Simulation summary

1. amorphous HfO<sub>2</sub> with 6.7×10¹⁴ OH/cm², reaction O-H* + BuCHCH2 → O-(BuCHCH2·H)* (BuCHCH2 = 1-hexene), cell footprint 1.19 nm², gas pressure set to 10 Pa: transition-state theory on ωB97M-V//r²SCAN+rVV10 (remark: r2SCAN+rVV10 missed its lab check on sticking probabilities; includes a surface proton's move; one patch of a glass that a learned potential made; the product can fall back, so it assumes a further step that takes 1 s) log10 of the net rate per site in s⁻¹, ignoring competing reactions (150 °C) -16.9, log10 of the net rate per site in s⁻¹, ignoring competing reactions (250 °C) -14.1, log10 of the net rate per site in s⁻¹, ignoring competing reactions (350 °C) -12.3, log10 of the net rate per site in s⁻¹, ignoring competing reactions (450 °C) -12.1
2. dehydrated amorphous SiO<sub>2</sub> with 1.4 free OH groups per nm² and strained, exposed Si atoms, reaction Ge2H6 → Ge2H5* + H* (with the H going to the surface's O, opening one of the surface's Si-O bonds), cell footprint 1.45 nm², gas pressure set to 10 Pa: transition-state theory on ωB97M-V//r²SCAN+rVV10 (remark: r2SCAN+rVV10 missed its lab check on sticking probabilities; one patch of a glass that a learned potential made; the slab has a lower form) log10 of the net rate per site in s⁻¹, ignoring competing reactions (150 °C) -11.9, log10 of the net rate per site in s⁻¹, ignoring competing reactions (250 °C) -9.5, log10 of the net rate per site in s⁻¹, ignoring competing reactions (350 °C) -7.8, log10 of the net rate per site in s⁻¹, ignoring competing reactions (450 °C) -6.5
3. Ru(0001) (clean surface), reaction Ru(EtCp)2 → C14H17Ru* + H* (by C-H scission; Ru(EtCp)2 = bis(ethylcyclopentadienyl)ruthenium) at a full inhibitor layer of methanesulfonic acid (bound by MeSO3H → CH3SO3* + ½ H2; 5.7 per nm²), less one molecule per cell,, cell footprint 1.57 nm², gas pressure set to 10 Pa: transition-state theory on r²SCAN+rVV10 (remark: not checked against measurements; assumes that the H is carried off; with estimated vibrations) log10 of the net rate per site in s⁻¹, ignoring competing reactions (150 °C) -6.3, log10 of the net rate per site in s⁻¹, ignoring competing reactions (250 °C) -5.4, log10 of the net rate per site in s⁻¹, ignoring competing reactions (350 °C) -4.7
4. bare Mo(110), reaction MoCp2H2 → C10H11Mo* + H* (by C-H scission; MoCp2H2 = bis(cyclopentadienyl)dihydridomolybdenum) at a full inhibitor layer of (dimethylamino)trimethylsilane (bound by SiMe3(NMe2) → SiC5H14N* + ½ H2; 2.0 per nm²), 1.54 nm² cell, gas at 10 Pa: transition-state theory on optB88-vdW//r²SCAN+rVV10 (remark: not checked against measurements; from a constrained structure, not a true saddle; the inhibitors move aside, over an unknown barrier; the top may be a constrained point on the way into the layer; with estimated vibrations) log10 of the net rate per site in s⁻¹, ignoring competing reactions (150 °C) -1.2, log10 of the net rate per site in s⁻¹, ignoring competing reactions (250 °C) -1.2, log10 of the net rate per site in s⁻¹, ignoring competing reactions (350 °C) -1.1
5. amorphous Si<sub>3</sub>N<sub>4</sub> film surface with NH<sub>2</sub> and NH site densities of 4.3 and 4.3 nm⁻², respectively, reaction N-H* + MoCp2H2 → N-MoH2(C5H5)* + CpH (MoCp2H2 = bis(cyclopentadienyl)dihydridomolybdenum), cell footprint 1.16 nm², gas pressure set to 10 Pa: transition-state theory on r²SCAN+rVV10 (remark: this method missed its lab check on sticking probabilities; its edge-sharing tetrahedra may be unusually reactive; one patch of a glass that a learned potential made; the slab has a lower form) log10 of the net rate per site in s⁻¹, ignoring competing reactions (150 °C) -17.6, log10 of the net rate per site in s⁻¹, ignoring competing reactions (250 °C) -14.6, log10 of the net rate per site in s⁻¹, ignoring competing reactions (350 °C) -12.5, log10 of the net rate per site in s⁻¹, ignoring competing reactions (450 °C) -10.9
6. bare W(110), reaction Mo(MeCp)(CO)2(NO) → O* + C8H7MoNO2* (Mo(MeCp)(CO)2(NO) = dicarbonyl(methylcyclopentadienyl)(nitrosyl)molybdenum) at a full inhibitor layer of acetylacetone (enol) (bound by Hacac → C5H7O2* + ½ H2; 2.7 per nm²), less one molecule per cell,, 1.48 nm² cell, gas at 10 Pa: transition-state theory on rev-vdW-DF2//r²SCAN+rVV10 (remark: not checked against measurements; from a constrained structure, not a true saddle; with estimated vibrations) log10 of the net rate per site in s⁻¹, ignoring competing reactions (150 °C) 4.2, log10 of the net rate per site in s⁻¹, ignoring competing reactions (250 °C) 4.2, log10 of the net rate per site in s⁻¹, ignoring competing reactions (350 °C) 4.1
7. amorphous Al<sub>2</sub>O<sub>3</sub> with 7.2×10¹⁴ OH/cm², reaction [C6H5N]H* + Mo(NMe2)4 → [C6H5N]Mo(NMe2)3* + HNMe2 (Mo(NMe2)4 = tetrakis(dimethylamido)molybdenum) at a full inhibitor layer of aniline (bound by aniline + OH* → C6H6N* + H2O; 4.5 per nm²), less one molecule per cell,, cell footprint 1.11 nm², gas pressure set to 10 Pa: transition-state theory on optB88-vdW//r²SCAN+rVV10 (remark: not checked against measurements; an unconfirmed saddle; its electronic state is in doubt; one patch of a glass that a learned potential made; the separated products may be too high; the slab has a lower form; with estimated vibrations) log10 of the net rate per site in s⁻¹, ignoring competing reactions (150 °C) -23.3, log10 of the net rate per site in s⁻¹, ignoring competing reactions (250 °C) -19.9, log10 of the net rate per site in s⁻¹, ignoring competing reactions (350 °C) -17.5
8. amorphous WO<sub>3</sub> with an OH density of 4.1 nm⁻², as a model of native W oxide, reaction Hf(NMe2)4 → HfC8H24N4(H2)* (in which the surface's O-H bond parts, with what it took from the surface in brackets; Hf(NMe2)4 = tetrakis(dimethylamido)hafnium), cell footprint 1.46 nm², gas pressure set to 10 Pa: transition-state theory on optB88-vdW//r²SCAN+rVV10 (remark: r2SCAN+rVV10 missed its lab check on sticking probabilities; no saddle was found; one patch of a glass that a learned potential made; the product can fall back, so it assumes a further step that takes 1 s) log10 of the net rate per site in s⁻¹, ignoring competing reactions (150 °C) 4.1, log10 of the net rate per site in s⁻¹, ignoring competing reactions (250 °C) 4.1, log10 of the net rate per site in s⁻¹, ignoring competing reactions (350 °C) 4.0, log10 of the net rate per site in s⁻¹, ignoring competing reactions (450 °C) 3.7